According to HSE06, the Al4 As1 In1 P4(11-20) surface (R3m) (7.9 Å thick film) has a ⟨dNN⟩ of 2.363 Å, a distance between the top and bottom atomic planes of the slab of 6.781 Å and a minimum interatomic distance of 2.315 Å.
According to rVV10, a two-dimensional structure of C1 Ge1 (P2/m) (number of layers: 3) has a ⟨dNN⟩ of 1.678 Å, a separation of the outermost nuclei along the surface normal of 16.10 Å and a mean spacing of neighbouring layers of 6.340 Å.
At the r²SCAN level, the (001) facet of Sr2TcO4 (strontium technetium oxide) (I4/mmm) (6.4 Å thick film) shows a ⟨dNN⟩ of 2.202 Å, a distance between the top and bottom atomic planes of the slab of 4.200 Å and a minimum interatomic distance of 1.925 Å.
At the PBEsol level, the (11-20) facet of FeCo6Pd intermetallic (P3m1) (5.0 Å thick film) shows a ⟨dNN⟩ of 2.380 Å, a distance between the top and bottom atomic planes of the slab of 4.282 Å and a minimum interatomic distance of 2.333 Å.
At the PBEsol level, the Cl1 Pr1 Te1(100) surface (P4/nmm) (4.4 Å thick film) shows a ⟨dNN⟩ of 2.944 Å, a distance between the top and bottom atomic planes of the slab of 3.325 Å and a minimum interatomic distance of 2.884 Å.
According to HSE06, the (010) surface of Lu2Zr2O7 (C2/m) (9.2 Å film) has a ⟨dNN⟩ of 2.002 Å, a distance between the top and bottom atomic planes of the slab of 8.188 Å and a minimum interatomic distance of 1.922 Å.
At the r²SCAN level, the anti-B-sesquioxide-type Mg3N2(100) surface (15.3 Å thick film) shows a ⟨dNN⟩ of 2.076 Å, a distance between the top and bottom atomic planes of the slab of 13.99 Å and a minimum interatomic distance of 1.989 Å.
According to r²SCAN, the ordered IrIn0.2Ga0.8(110) surface (P4/mmm) (4.2 Å thick film) has a ⟨dNN⟩ of 2.557 Å, a distance between the top and bottom atomic planes of the slab of 2.688 Å and a minimum interatomic distance of 2.462 Å.
At the r²SCAN level, the (11-20) facet of Ru4Rh3Ni intermetallic (P-6m2) (4.0 Å thick film) shows a ⟨dNN⟩ of 2.463 Å, a distance between the top and bottom atomic planes of the slab of 2.592 Å and a minimum interatomic distance of 2.290 Å.
At the r²SCAN level, the (110) facet of PtAuAg2 intermetallic (Pmm2) (9.2 Å thick film) shows a ⟨dNN⟩ of 2.799 Å, a distance between the top and bottom atomic planes of the slab of 7.205 Å and a minimum interatomic distance of 2.711 Å.
According to r²SCAN, the (001) surface of Pd4Cu5 (Immm) (10.6 Å film) has a ⟨dNN⟩ of 2.546 Å, a distance between the top and bottom atomic planes of the slab of 8.758 Å and a minimum interatomic distance of 2.473 Å.
At the r²SCAN level, the (11-20) surface of ScZrPSe (R3m) (9.2 Å film) shows a ⟨dNN⟩ of 2.556 Å, a distance between the top and bottom atomic planes of the slab of 7.756 Å and a minimum interatomic distance of 2.444 Å.